DFT results

tetragonal (P42/nmc) phase of Hf0.5Zr0.5O2 doped with Pb on 3.12% of cation sites, with 1.56% of the O sites vacant for charge compensation, 0 GPa, Zr16Hf15PbO63 quasirandom supercell, single configuration by LDA (remark: not checked against measurements; the cell is held, and may deform if free) => ε_∞ (mean) 5.48
HfCl4 on a Si(100)-(2×1) slab whose dimer atoms each carry one H, undissociated, 0.85 molecules/nm² by r²SCAN+rVV10 => Bader charge on the adsorbate (net, positive for electron loss) -0.05 e, adsorption-induced vacuum level shift 0.40 eV
orthorhombic Ta3N5, Cu_i by DD-RSH-CAM (remark: a lower state may be missing; this method missed its lab check on levels) => photoluminescence linewidth at 300 K for recombination of a conduction-band electron with the defect in charge state +2 0.53 eV
interstitial C at the asymmetric 86° grain boundary (8 -9 1 5)/(4 -3 -1 -15) in hcp Ru, site ranked 26 of 84 from the most stable by a learned potential, 0.97 solute atoms per nm² by PBEsol (remark: not checked against measurements) => segregation energy vs. lowest-energy bulk site in Ru (E_seg < 0: bound) -0.93 eV